| formula | case | functional | remark | electric quadrupole coupling constant C_Q of the O-17 nucleus [MHz] |
|---|---|---|---|---|
| low-density amorphous InGaZnO4 (5.24 g/cm³) | O atom (bonded to 2 In and 1 Ga; 3.15 Å from the defect) at an O vacancy (charge +2; the missing O was bonded to 1 In, 1 Ga and 1 Zn; nearest metals In at 2.3 Å, Zn at 2.4 Å, Ga at 2.8 Å, In at 3.1 Å and Ga at 3.4 Å) | LAK on r²SCAN geometries | such values missed their lab check; a learned potential made the glass | 4.35 |